According to r²SCAN, the 9 non-hydroxyl O atoms (those within 4 Å of the defect) at interstitial H (charge +1; as a hydroxyl; nearest metals In at 2.6 Å, In at 2.6 Å, Zn at 2.8 Å, In at 2.8 Å and Zn at 3.0 Å) in a-InGaZnO4 (low density, 4.75 g/cc) (remark: not checked against measurements; a learned potential made the glass; without the cell's charged background, about 0.2 eV higher per unit of positive charge) has a mean initial-state O 1s core-level shift (CLS) in binding energy vs. the same atoms without the defect of 0.06 eV.